We ran HSE06 on GaMo4Te4Se4 (F-43m) and found that its computed Eg is 0.9 eV.

When Ca2CuSi (R3m) is calculated with r²SCAN+rVV10, the imaginary dielectric function ε2 (interband only) at 0.5 eV is 25, the imaginary dielectric function ε2 (interband only) at 0.75 eV is 31, the imaginary dielectric function ε2 (interband only) at 1 eV is 36, the imaginary dielectric function ε2 (interband only) at 1.25 eV is 19, the imaginary dielectric function ε2 (interband only) at 1.5 eV is 11 and the imaginary dielectric function ε2 (interband only) at 2 eV is 7.1.